DFT results

Li3AlGa2S6 in C2
functional: PBE+D3(BJ)
unit-cell parameter a: 11.23 angstrom
lattice constant b: 5.511 angstrom
c-axis lattice parameter: 7.378 angstrom
ρ: 2.825 g/cm³
mean nearest-neighbor separation: 2.326 angstrom
conventional unit cell angle β: 102.3 degrees